{"compound": "amorphous InGaZnO4 quenched at 270 K/ps", "system": "In atom (neighbours O at 2.02, 2.10, 2.12, 2.14 and 2.43 Å; nearest metal Zn at 2.89 Å; 2.45 Å from the defect) at an O vacancy (charge +2; the missing O was bonded to 2 In and 1 Zn; nearest metals Zn at 2.0 Å, In at 2.5 Å, In at 2.6 Å, Zn at 2.8 Å and Zn at 3.0 Å)", "method": "HSE06 on r2SCAN geometries", "remark": "such values missed their lab check, which had only other elements; a learned potential made the glass; includes a lasting rearrangement of the glass", "¹¹⁵In nuclear quadrupole coupling constant (C_Q) [MHz]": -137, "ηQ": 0.75}